Calculated properties

We ran r2SCAN+U on the (100) surface of MnO (P42/mnm) and found that its valence band maximum below the vacuum level is 4.4 eV.
When the (10-10) surface of Zr2TiO6 (P-62m) is calculated with r2SCAN meta-GGA, the valence band maximum below the vacuum level is 8.0 eV.
We ran r2SCAN meta-GGA on the (10-10) surface of Mg3MoN4 (P63mc) and found that its valence band maximum below the vacuum level is 4.8 eV.
We ran r2SCAN+rVV10 on the (1 0 2) tetragonal BeHgTe2 surface (I-42d, #122) and found that its valence band maximum below the vacuum level is 5.3 eV.
When the (0 1 0) orthorhombic Al2MgO4 surface (Pmn2_1, #31) is calculated with r2SCAN meta-GGA, the valence band maximum below the vacuum level is 5.6 eV.
We ran r2SCAN meta-GGA on the (0 1 -1) triclinic Rb2W2O3(O2)4·3H2O surface (P-1, #2) and found that its valence band maximum below the vacuum level is 5.7 eV.
We ran r2SCAN+rVV10 on the (1 0 0) tetragonal PdS2O7 surface (I4/m, #87) and found that its valence band maximum below the vacuum level is 7.1 eV.
We ran r2SCAN meta-GGA on the (001) surface of Ag2ZnI4 (I-4) and found that its valence band maximum below the vacuum level is 6.3 eV.